First-principles data

crystal  symmetry  system  theory  result
GaVC2  P63mc  -  PET-OMat-S (machine-learned potential)  Voigt–Reuss–Hill shear modulus 49.76 GPa; Hill Young's modulus EH 134.8 GPa; C11 244.8 GPa; C12 136.0 GPa; C13 92.94 GPa; C33 258.7 GPa
Fe3Mn5  I4/mmm  -  MACE-MPA-0 (machine-learned potential)  Voigt–Reuss–Hill shear modulus 91.05 GPa; Hill Young's modulus EH 228.3 GPa; C11 304.4 GPa; C12 25.59 GPa; C13 118.0 GPa; C33 264.9 GPa
VTaN2  P-6m2  -  PET-OMat-S (machine-learned potential)  Voigt–Reuss–Hill shear modulus 224.0 GPa; Hill Young's modulus EH 545.3 GPa; C11 617.7 GPa; C12 161.3 GPa; C13 139.6 GPa; C33 788.0 GPa
Cd3F2Br4  I4/mmm  -  PET-MAD-S 1.6 (machine-learned potential)  Voigt–Reuss–Hill shear modulus 8.45 GPa; Hill Young's modulus EH 23.22 GPa; C11 44.67 GPa; C12 22.64 GPa; C13 11.78 GPa; C33 105.2 GPa
Fe4MnV  P6_3mc  -  SevenNet-0 (machine-learned potential)  Voigt–Reuss–Hill shear modulus 61.31 GPa; Hill Young's modulus EH 162.6 GPa; C11 263.3 GPa; C12 109.2 GPa; C13 98.60 GPa; C33 263.7 GPa
Zr2SrBaO6  Pmm2  -  MACE-MPA-0 (machine-learned potential)  Voigt–Reuss–Hill shear modulus 73.69 GPa; Hill Young's modulus EH 188.6 GPa; Poisson's ratio from the Hill-averaged bulk and shear moduli 0.280; longitudinal sound speed in the polycrystalline material 6.604 km s⁻¹; polycrystalline transverse sound velocity 3.653 km s⁻¹; θD^el 489.9 K
ZrNbO4  Pmc21  -  MACE-MPA-0 (machine-learned potential)  Voigt–Reuss–Hill shear modulus 59.24 GPa; Hill Young's modulus EH 155.9 GPa; Poisson's ratio from the Hill-averaged bulk and shear moduli 0.316; longitudinal sound speed in the polycrystalline material 6.117 km s⁻¹; polycrystalline transverse sound velocity 3.172 km s⁻¹; θD^el 466.1 K
ordered Sn0.2Si0.8C  I-4  -  PET-MAD-S 1.6 (machine-learned potential)  Voigt–Reuss–Hill shear modulus 158.9 GPa; Hill Young's modulus EH 374.4 GPa; C11 372.7 GPa; C12 85.37 GPa; C13 122.4 GPa; C33 337.3 GPa
TaAl3  I4/mmm  on the lattice of VAl3  MACE-MPA-0 (machine-learned potential)  Voigt–Reuss–Hill shear modulus 141.6 GPa; Hill Young's modulus EH 346.5 GPa; C11 309.1 GPa; C12 201.1 GPa; C13 104.8 GPa; C33 443.8 GPa
rock-salt GeS  Fm-3m  -  PW91  Voigt–Reuss–Hill shear modulus 48.43 GPa; Hill Young's modulus EH 116.4 GPa; C11 171.1 GPa; C12 12.01 GPa; C44 34.35 GPa; Poisson's ratio from the Hill-averaged bulk and shear moduli 0.202
K3As  P63/mmc  -  PET-OMAD-S+D3(BJ) (machine-learned potential)  Voigt–Reuss–Hill shear modulus 8.67 GPa; Hill Young's modulus EH 21.98 GPa; C11 30.73 GPa; C12 13.20 GPa; C13 4.26 GPa; C33 37.17 GPa
InScSi2O7  C2/c  -  SevenNet-0 (machine-learned potential)  Voigt–Reuss–Hill shear modulus 61.70 GPa; Hill Young's modulus EH 162.8 GPa; largest normal-mode wavenumber at the simulation cell's Brillouin-zone center 1114 cm⁻¹; relative energy E_rel (reference: C2 ordering) -2.613 meV per atom; Poisson's ratio from the Hill-averaged bulk and shear moduli 0.319; longitudinal sound speed in the polycrystalline material 7.543 km s⁻¹